1. Fe2NiPd in P4/nmm: PET-OMat-S (machine-learned potential) lowest optical phonon at the zone centre (negative if imaginary) 55.58 cm⁻¹